r2SCAN meta-GGA gives diffusion of interstitial Ta in divanadium nitride (V₂N) [P3̄1m, #162] a Bader charge on Ta at the saddle point of 0.58 e, a magnetic moment of Ta at the transition state of 0 μ_B, a saddle-point relaxation volume of 19.6 Å³, a shortest Ta-N interatomic distance at the saddle point of 2.06 Å and a shortest Ta-V interatomic distance at the saddle point of 2.67 Å.
r2SCAN meta-GGA gives cleavage along a (0001) plane doped with Ta at Ru sites in ruthenium (Ru) [P6₃/mmc, #194] (7.9 Ta atoms/nm² (1 per 2 primitive in-plane cells), charge-neutral supercell, cleavage plane between atomic layers 2.13 Å apart, Ta in the crystal prior to cleavage) a partial charge on tantalum from Bader analysis of 1.16 e, a nearest Ta–Ru separation of 2.684 Å and a sheet-normal dilatation of 0.17 Å.
r2SCAN on r2SCAN+rVV10 geometries gives a surface Ta atom (bonded to 9 Ta, and to N of the adsorbate; 0.1 Å above the adsorbate-free surface's top heavy atom; one of 2 alike) beside adsorbed atomic N on bare (110)-oriented tantalum surface (0.81 nm⁻² coverage) a Bader atomic charge q(Ta) in the electronic ground state of 0.34 e and a Bader charge on Ta in the core-hole state, including the charge of the hole of -0.32 e.
r2SCAN on r2SCAN+rVV10 geometries predicts that a surface Ta atom (bonded to 5 N, and to S of the adsorbate; 0.6 Å below the adsorbate-free surface's top heavy atom) beside intact adsorbed BuSH on TaN(100) (cubic, clean, distorted) (0.65 nm⁻² coverage) (remark: the thin slab distorts; the surface is metastable, as it has a lower form) has a Bader atomic charge q(Ta) in the electronic ground state of 1.82 e and a Bader charge on Ta in the core-hole state, including the charge of the hole of 1.32 e.
r2SCAN meta-GGA gives a Ta-on-Ru substitution (Ta_Ru) in TiRu [Pm3̄m, #221] a partial charge on tantalum from Bader analysis of -0.44 e, a local magnetic moment on Ta of 0 μ_B, a relaxation volume ΔV_rel of 4.6 Å³, a nearest Ta–Ti separation of 2.67 Å and a nearest Ta–Ru separation of 3.10 Å.
r2SCAN on r2SCAN+rVV10 geometries gives a Ta atom (in Cl4Ta; bonded to 4 Cl, and to O of the surface) of the adsorbed product of the step O-H* + TaCl5 → O-TaCl4* + HCl on hydroxylated (0001) slab of hexagonal La₂O₃ (OH coverage: 10.0 nm⁻²) (0.83 nm⁻² coverage) (remark: one of several forms of this termination; the surface is metastable, as it has a lower form; the product may have lower forms) a Bader atomic charge q(Ta) in the electronic ground state of 2.55 e.